First-principles data

compound & symmetry & case & theory & result \\
\hline
tungsten(IV) sulfide (WS$_{2}$) & Pa$\bar{3}$ & - & DFT (LDA) & density of states within about 0.4 eV of the Fermi level 1.010 states/eV per atom \\
AgAu$_{4}$PdSn$_{2}$ & Pm & Pm-ordered, unlike-pair fraction 67% & DFT-r2SCAN & density of states within about 0.4 eV of the Fermi level 0.315 states/eV per atom; energy relative to the Pmm2 order -1.154 meV/atom \\
TaNb3W2Mo6 & Immm & at 6 GPa & DFT-r2SCAN & density of states within about 0.4 eV of the Fermi level 0.476 states/eV per atom \\
ZrNbPd12Sb2 & I4/mmm & -0.8% uniaxial strain along [100] & DFT-HSE06 & density of states within about 0.4 eV of the Fermi level 0.364 states/eV per atom \\
SrLaCd$_{2}$Si$_{2}$ & Pmma & - & WC & density of states within about 0.4 eV of the Fermi level 0.534 states/eV per atom \\
Ag3Mn3VTe8 & R-3m & - & DFT (LDA) & density of states within about 0.4 eV of the Fermi level 0.686 states/eV per atom; spin polarisation near the Fermi level 7.31 %; largest spin moment on one atom 3.359 μB \\
TaSeS & P$\bar{3}$m1 & same cell size and shape as ZrSeS & r2SCAN+D3(BJ) & density of states within about 0.4 eV of the Fermi level 0.701 states/eV per atom \\
CoPt4 & I4/mmm & spins alternating (110) planes & DFT-PBEsol & density of states within about 0.4 eV of the Fermi level 1.591 states/eV per atom; largest spin moment on one atom 1.516 μB; energy relative to the ferromagnetic start 221.4 meV per Co atom \\